First-principles data

Calculations on NbCo$_4$Al intermetallic in F-43m (+1.5% uniaxial strain parallel to [001]) with PBEsol (remark: without LO-TO splitting) yield an ω$_{max}$(Γ) of 405 cm⁻¹.